With PBE, we obtain for TaPtSi (F-43m, No. 216) (under 16 GPa) a lattice constant a of 5.862 Å, a density of 13.32 g/cm³, a mean distance to the nearest neighbour of 2.538 Å and a mean distance from the Ta site to its 4 nearest neighbours of 2.538 Å.
With PBE, we obtain for VNb2TaO8 (P2/m, No. 10) (+2% uniaxial strain parallel to [100]) a lattice constant a of 4.939 Å, a lattice constant c of 9.595 Å, a density of 6.486 g/cm³, a mean distance to the nearest neighbour of 1.981 Å and a mean transverse strain of -0.811 %.
Calculations on Cd4Hg2STe5 (P3m1, No. 156) (-2% uniaxial strain parallel to [0001]) with PBE yield a lattice constant a of 4.645 Å, a lattice constant c of 22.14 Å, a density of 6.106 g/cm³, a mean distance to the nearest neighbour of 2.783 Å, a shortest distance from Cd to its first shell of neighbours of 2.552 Å and a longest distance from Cd to its first shell of neighbours of 2.847 Å.
Calculations on K4Ni7In2 (R-3m) with PBE yield a lattice constant a of 6.071 Å and a lattice constant c of 28.41 Å.
With PBE+D3(BJ), we obtain for AlB7N4P4 (Pmm2, No. 25) a lattice constant a of 5.875 Å, a lattice constant b of 6.525 Å, a lattice constant c of 5.110 Å, a density of 2.396 g/cm³ and a mean distance to the nearest neighbour of 1.596 Å.
With r²SCAN, we obtain for TlSe-type TlInS2 (I4/mcm, No. 140) a lattice constant a of 7.902 Å, a lattice constant c of 6.699 Å, a density of 6.087 g/cm³, a mean distance to the nearest neighbour of 2.711 Å, a shortest distance from S to its first shell of neighbours of 2.499 Å and a longest distance from S to its first shell of neighbours of 2.499 Å.
Calculations on WMoSe2Te2 (P-6m2, No. 187) with PBE+D3(BJ) yield a lattice constant a of 3.382 Å, a lattice constant c of 13.19 Å, a density of 8.808 g/cm³ and a mean distance to the nearest neighbour of 2.626 Å.
With PBE+D3(BJ), we obtain for WMo3Se3S3Te2 (Pm, No. 6) (+1.5% (001) biaxial strain) a lattice constant a of 5.735 Å, a lattice constant b of 3.332 Å, a lattice constant c of 12.83 Å, a density of 7.178 g/cm³, a mean distance to the nearest neighbour of 2.493 Å and a shortest distance from Mo to its first shell of neighbours of 2.411 Å.
Calculations on Sn3Si3C2Ge4 (Pmm2, No. 25) (+2% (100) biaxial strain) with r²SCAN yield a lattice constant a of 3.740 Å, a lattice constant b of 3.955 Å, a lattice constant c of 16.68 Å, a density of 5.082 g/cm³, a mean distance to the nearest neighbour of 2.322 Å and a shortest distance from Ge to its first shell of neighbours of 2.371 Å.
With PBE+D3(BJ), we obtain for tetradymite-type Sb2SeTe2 (R-3m) (+1.5% uniaxial strain along [11-20]) a lattice constant a of 4.194 Å, a lattice constant c of 29.16 Å, a density of 6.422 g/cm³, a mean distance to the nearest neighbour of 2.985 Å, a shortest distance from Te to its first shell of neighbours of 2.983 Å and a longest distance from Te to its first shell of neighbours of 2.992 Å. As measured, unstrained Sb2SeTe2 (tetradymite type, R-3m) has a = 4.188, c = 29.937 Å.
With PBEsol, we obtain for TaWSi4 (Cmmm, No. 65) a lattice constant a of 4.567 Å, a lattice constant b of 7.966 Å, a lattice constant c of 4.568 Å, a density of 9.533 g/cm³, a mean distance to the nearest neighbour of 2.641 Å and a shortest distance from Si to its first shell of neighbours of 2.640 Å.
Calculations on Hf3V2N5 (R-3m, No. 166) (+2% uniaxial strain parallel to [0001]) with PBE yield a lattice constant a of 3.118 Å, a lattice constant c of 37.84 Å, a density of 11.06 g/cm³, a mean distance to the nearest neighbour of 2.181 Å, a shortest distance from V to its first shell of neighbours of 2.071 Å and a longest distance from V to its first shell of neighbours of 2.206 Å.
Calculations on SrPtZn (Ima2, No. 46) (-1.6% (001) biaxial strain) with PBE yield a lattice constant a of 4.629 Å, a lattice constant b of 7.758 Å, a lattice constant c of 7.453 Å, a density of 8.639 g/cm³, a mean distance to the nearest neighbour of 2.741 Å and a shortest distance from Zn to its first shell of neighbours of 2.551 Å.
Calculations on Ni3Sn2Bi2 (C2/m) (-2% biaxial strain in the (010) plane) with PBEsol yield a lattice constant a of 12.15 Å, a lattice constant b of 4.169 Å, a lattice constant c of 5.343 Å, a density of 10.64 g/cm³, a mean distance to the nearest neighbour of 2.617 Å and a shortest distance from Bi to its first shell of neighbours of 2.559 Å.
Calculations on InGaSSe (P3m1, No. 156) (+2.4% (0001) biaxial strain) with PBE+D3(BJ) yield a lattice constant a of 3.902 Å, a lattice constant c of 15.77 Å, a density of 4.721 g/cm³, a mean distance to the nearest neighbour of 2.531 Å, a shortest distance from In to its first shell of neighbours of 2.539 Å and a longest distance from In to its first shell of neighbours of 2.635 Å.
Calculations on TiSiC2 (R3m, No. 160) (-1.6% uniaxial strain parallel to [0001]) with PBEsol yield a lattice constant a of 3.181 Å, a lattice constant c of 15.73 Å, a density of 3.614 g/cm³, a mean distance to the nearest neighbour of 1.918 Å, a shortest distance from C to its first shell of neighbours of 1.884 Å and a longest distance from C to its first shell of neighbours of 2.044 Å.